Simulation summary

CsIrTe₂ [R3̄m] by r2SCAN meta-GGA -> direction-averaged hole mass mh (harmonic mean) 0.861 mₑ
ordered FrK₂I₂Br₀.₅Cl₀.₅ [Cm] by DFT (PBEsol) (remark: doubtful) -> direction-averaged hole mass mh (harmonic mean) 1.675 mₑ
Hg3HfTi2N6 [C2/m] by mBEEF -> direction-averaged hole mass mh (harmonic mean) 0.456 mₑ
LaCu2BiO2S2 [P4mm] by DFT-LDA (remark: doubtful) -> direction-averaged hole mass mh (harmonic mean) 1.377 mₑ
Li2CaGeSe2S2 [Fmm2] by EV93 -> direction-averaged hole mass mh (harmonic mean) 0.752 mₑ
La2ScAlO6 [R-3] by r2SCAN meta-GGA (remark: doubtful) -> direction-averaged hole mass mh (harmonic mean) 1.068 mₑ
KIrS2 [P63/mmc] by DFT (PBEsol) -> direction-averaged hole mass mh (harmonic mean) 0.923 mₑ, VRH shear modulus G 41.17 GPa, VRH Young's modulus 104.8 GPa, second-order elastic constant C11 174.5 GPa, second-order elastic constant C12 65.80 GPa
HfSn₂S₂Se₄ [P3m1] by r2SCAN meta-GGA -> direction-averaged hole mass mh (harmonic mean) 0.621 mₑ
Sr2SeF2 [I4/mmm] by r2SCAN meta-GGA -> direction-averaged hole mass mh (harmonic mean) 0.889 mₑ
B₂PN [I4̄2d] by DFT (PBEsol) -> direction-averaged hole mass mh (harmonic mean) 0.775 mₑ, VRH shear modulus G 225.2 GPa, VRH Young's modulus 516.3 GPa, second-order elastic constant C11 494.3 GPa, second-order elastic constant C12 117.1 GPa
LiTaOsGe [F4̄3m] by DFT-LDA -> direction-averaged hole mass mh (harmonic mean) 0.466 mₑ
NaCaTeI [R3m] by DFT-LDA -> direction-averaged hole mass mh (harmonic mean) 0.697 mₑ
NaRhS₂ [R3̄m] by DFT (PBEsol) -> direction-averaged hole mass mh (harmonic mean) 1.343 mₑ, VRH shear modulus G 36.20 GPa, VRH Young's modulus 93.09 GPa, second-order elastic constant C11 164.7 GPa, second-order elastic constant C12 56.12 GPa
CaSiAs₂ [I4̄2d] by TPSS -> direction-averaged hole mass mh (harmonic mean) 0.268 mₑ
BeZn3TeS3 [Cm] by r2SCAN meta-GGA -> direction-averaged hole mass mh (harmonic mean) 0.392 mₑ, maximum zone-centre vibrational frequency of the computational cell 500.9 cm⁻¹, mixing energy relative to BeZn₃Te₄ and BeZn₃S₄ in the I4̄2m structure 47.41 meV/atom
Sr2PdO4 [Cmmm] by WC -> direction-averaged hole mass mh (harmonic mean) 1.525 mₑ
RaNaSF [P4/nmm] by r2SCAN meta-GGA -> direction-averaged hole mass mh (harmonic mean) 1.191 mₑ
Na₂YSbSe₄ [P2/m] by DFT (PBEsol) -> direction-averaged hole mass mh (harmonic mean) 0.378 mₑ, VRH shear modulus G 24.44 GPa, VRH Young's modulus 60.94 GPa, polycrystalline Poisson's ratio ν (Hill average) 0.247, vL (polycrystal) 3.923 km/s
Cd₅ZnSSe₅ [R3] by DFT (PBEsol) -> direction-averaged hole mass mh (harmonic mean) 0.199 mₑ, VRH shear modulus G 16.96 GPa, VRH Young's modulus 46.12 GPa, second-order elastic constant C11 79.16 GPa, second-order elastic constant C12 46.46 GPa
ZnAlBiTe [R3m] by DFT (PBEsol) (remark: doubtful: the gap is so narrow that the bands may be inverted) -> direction-averaged hole mass mh (harmonic mean) 0.047 mₑ
elpasolite Cs2NaLuBr6 [Fm-3m] by DFT (PBEsol) (remark: doubtful) -> direction-averaged hole mass mh (harmonic mean) 1.288 mₑ
ordered In₀.₂Ga₀.₂Al₀.₆P [R3m] by AK13 -> direction-averaged hole mass mh (harmonic mean) 0.475 mₑ
Na₂SnH₆ [Fm3̄m] by r²SCAN+SOC -> direction-averaged hole mass mh (harmonic mean) 0.678 mₑ
NiSc₂S₄ [C2/m] by BEEF-vdW (remark: not the ground state) -> direction-averaged hole mass mh (harmonic mean) 1.004 mₑ, max. atomic spin moment ms 1.275 μ_B